Calculated properties

* tetragonal W5Si3 (I4/mcm), W5Si3-type crystal, [001] shear loading on (010), cell otherwise free to relax: DFT-r2SCAN (remark: this method missed its lab check) ideal shear strength (first peak of the true stress) 18.2 GPa, ratio of the ideal strength to the shear modulus 0.158
* rutile GeO2 (P42/mnm), Os on Ge's site, net spin 2 μB at charge 0 and 1 μB at charge -1: DFT-HSE06 mass-weighted displacement ΔQ between the charge states (0/-1) 0.79 amu^½ Å, largest displacement of an atom between the charge states (0/-1) 0.04 Å